r2SCAN+rVV10 predicts that HI3O8 [P21/c] has a mean H Bader volume of 1.5 Å^3, a mean I Bader volume of 14.9 Å^3 and a mean O Bader volume of 14.2 Å^3.
r2SCAN meta-GGA gives Ge2PtSr2 [C2/m] a mean Sr Bader volume of 20.1 Å^3, a mean Pt Bader volume of 28.6 Å^3 and a mean Ge Bader volume of 28.3 Å^3.
r2SCAN meta-GGA gives RbAu(IO3)4 [C2] a mean Rb Bader volume of 25.2 Å^3, a mean Au Bader volume of 19.1 Å^3, a mean I Bader volume of 17.0 Å^3 and a mean O Bader volume of 15.7 Å^3.
r2SCAN+rVV10 predicts that Br9Mg2Rb3Sn [P-3m1] has a mean Rb Bader volume of 31.3 Å^3, a mean Mg Bader volume of 5.9 Å^3, a mean Sn Bader volume of 21.2 Å^3 and a mean Br Bader volume of 39.9 Å^3.
r2SCAN meta-GGA gives BNiTi [Cmcm] a mean Ti Bader volume of 8.6 Å^3, a mean Ni Bader volume of 13.2 Å^3 and a mean B Bader volume of 9.4 Å^3.
r2SCAN meta-GGA predicts that Ag3AuZn4 [I4/mmm] has a mean Ag Bader volume of 17.5 Å^3, a mean Au Bader volume of 20.8 Å^3 and a mean Zn Bader volume of 12.7 Å^3.
r2SCAN meta-GGA gives Ge2Ni7Zn6 [Fd-3m] a mean Ni Bader volume of 12.0 Å^3, a mean Zn Bader volume of 11.3 Å^3 and a mean Ge Bader volume of 15.9 Å^3.
r2SCAN meta-GGA gives TaWC [P3m1] a mean Ta Bader volume of 13.4 Å^3, a mean W Bader volume of 15.8 Å^3 and a mean C Bader volume of 10.0 Å^3.
r2SCAN meta-GGA predicts that ZrTiGa [P4/nmm] has a mean Zr Bader volume of 16.9 Å^3, a mean Ti Bader volume of 14.2 Å^3 and a mean Ga Bader volume of 25.0 Å^3.
r2SCAN+U gives monoclinic O2W a mean W Bader volume of 10.6 Å^3 and a mean O Bader volume of 11.8 Å^3.
r2SCAN+rVV10 predicts that C7H4Ag2O6S [P-1] has a mean Ag Bader volume of 18.6 Å^3, a mean H Bader volume of 4.7 Å^3, a mean C Bader volume of 9.6 Å^3, a mean O Bader volume of 14.7 Å^3 and a mean S Bader volume of 5.2 Å^3.
r2SCAN meta-GGA predicts that F8Pb2Sn [C2/m] has a mean Pb Bader volume of 21.4 Å^3, a mean Sn Bader volume of 9.3 Å^3 and a mean F Bader volume of 16.1 Å^3.
r2SCAN+rVV10 predicts that Br3CsYb [Pm-3m] has a mean Cs Bader volume of 41.5 Å^3, a mean Yb Bader volume of 16.3 Å^3 and a mean Br Bader volume of 40.8 Å^3.
r2SCAN meta-GGA gives AsAuF6 [F-43m] a mean Au Bader volume of 21.7 Å^3, a mean As Bader volume of 5.0 Å^3 and a mean F Bader volume of 14.2 Å^3.
r2SCAN+rVV10 gives Y3Ag4InS8 [R-3m] a mean Ag Bader volume of 18.5 Å^3, a mean Y Bader volume of 14.2 Å^3, a mean In Bader volume of 15.5 Å^3 and a mean S Bader volume of 25.1 Å^3.
r2SCAN meta-GGA gives defect stannite ZnGa2Se4 [I-42m] a mean Zn Bader volume of 14.7 Å^3, a mean Ga Bader volume of 14.6 Å^3 and a mean Se Bader volume of 31.1 Å^3.